DFT results

Task: estimate the r²SCAN+rVV10 with HSE06 band edges result for an orthorhombic HfSi2(001)/orthorhombic Si2N2O(100) stack (remark: this method failed a lab check: a barrier's change between two metals on one substrate).
Answer: electron barrier height 3.06 eV and hole barrier height 3.59 eV

Task: estimate the HSE06 hybrid DFT result for type-B NiSi2(111)/Si(111) contact with Pd dopant on the interfacial Ni site (1.95×10¹⁴ per cm²) (remark: another sort of site lies lower; an idealized interface; the same calculation in r2SCAN failed its lab check).
Answer: n-type Schottky barrier height 0.83 eV and p-type Schottky barrier height 0.32 eV